{"formula": "hexagonal BN", "sg": "P63/mmc, hexagonal", "case": "+3.6% equibiaxial strain in (0001), other strain components zero", "xc": "optB88-vdW", "CBM effective mass [m0]": 0.49}
{"formula": "trigonal AlNO4", "sg": "P3221, trigonal", "xc": "MACE-MPA-0 (machine-learned potential)", "remark": "without LO-TO splitting", "maximum zone-center phonon frequency (no LO-TO splitting) [cm-1]": 968}
{"formula": "monoclinic Sc4SiO8", "sg": "C2/m, monoclinic", "case": "at 1.5 GPa", "xc": "CHGNet 0.3.0 (machine-learned potential)", "volume per atom [Å^3/atom]": 11.6}
{"formula": "D0a Ni3Nb", "case": "+2.4% equibiaxial strain in (010), other strain components zero", "xc": "PET-MAD-S 1.6 (machine-learned potential)", "strain energy [meV per atom]": 20.52, "average of the two in-plane principal stresses (tension taken as positive) [GPa]": 10.94}